Simulation summary

formula, system, functional, remark, "log10(s_r) at 300 °C, with s_r the reactive sticking coefficient without blocking by the layer"
reaction Al(C2H5)3* → Al(C2H5)2* + C2H5* on Al/Ni-terminated NiAl(110) precovered with 2.4 dmap per nm², "1.64 nm² cell, dmap: 1-dimethylamino-2-propoxide", harmonic transition-state theory on optB88-vdW//rev-vdW-DF2, "the same calculation in rev-vdW-DF2 missed its lab check on clean surfaces' barriers; the layer has a lower arrangement that the search missed; the saddle has no imaginary mode on a rigid slab; any barrier to entering the layer is left out; may be too fast, as any rise to the separated fragments isn't counted", -8.8
step Ru(acac)2(CO)2* → Ru(acac)(CO)2* + acac* on an Ru(10-15) slab carrying 8.9 preadsorbed H per nm², "1.69 nm² cell, acac: acetylacetonate", harmonic transition-state theory on RPBE//rev-vdW-DF2, "the barrier may be too high, as the path starts above the reactants' lowest state; any barrier to entering the layer is left out; DFT didn't follow the whole path; may be too fast, as any rise to the separated fragments isn't counted", -27.0
reaction Rh(acac)(cod)* → Rh(acac)* + cod* on Rh(211) precovered with 7.9 O per nm², "1.78 nm² cell, acac: acetylacetonate, cod: 1,5-cyclooctadiene", harmonic transition-state theory on optB88-vdW//rev-vdW-DF2, "the same calculation in rev-vdW-DF2 missed its lab check on clean surfaces' barriers; the surface itself rearranges; any barrier to entering the layer is left out; DFT didn't follow the whole path; may be too fast, as any rise to the separated fragments isn't counted", -0.1
the reaction Co(CH2CHCH2)(CO)3* → Co(CH2CHCH)(CO)3* + H* on Co/Si-terminated CoSi(100) precovered with 2.6 N(CH3)2 per nm², 1.56 nm² cell, harmonic transition-state theory on RPBE//rev-vdW-DF2, "may be too fast, as any rise to the separated fragments isn't counted", -14.2